DFT results

Within HSE06-D3(BJ)//r²SCAN+rVV10, the reaction O-H* + TaF5 → O-TaF4* + HF (first ligand exchange) on hydroxylated α-Al2O3(0001), with 15.3 bridging OH per nm² (1.37 nm² cell) is found to have an E<sub>LUMO</sub> of the reacted slab vs. vacuum (any gas-phase product removed) of -1.45 eV. Within HSE06-D3(BJ)//r²SCAN+rVV10, the reaction N-H* + N-Mg(C5H5)* → (N)2Mg* + CpH (later ligand exchange; following N-H* + MgCp2 → N-Mg(C5H5)* + CpH; the grafted Mg is bonded to one N and two NH2 of the surface) on β-phase Si<sub>3</sub>N<sub>4</sub>(0001) at coverages of 6.0 NH<sub>2</sub> nm⁻² and 6.0 NH nm⁻² (simulation box cross-sectional area: 1.50 nm2) is found to have an E<sub>LUMO</sub> of the reacted slab vs. vacuum (any gas-phase product removed) of -0.90 eV. Within HSE06-D3(BJ)//r²SCAN+rVV10, the reaction O-H* + O-Nb(OEt)4* → (O)2Nb(OEt)3* + EtOH (later ligand exchange; following O-H* + Nb(OEt)5 → O-Nb(OEt)4* + EtOH; the grafted Nb is bonded to one O and one OH of the surface) on a-SiO<sub>2</sub> at a surface coverage of 4.1 OH/nm² (simulation box cross-sectional area: 1.45 nm2) (remark: one patch of a glass that a learned potential made) is found to have an E<sub>LUMO</sub> of the reacted slab vs. vacuum (any gas-phase product removed) of -2.01 eV.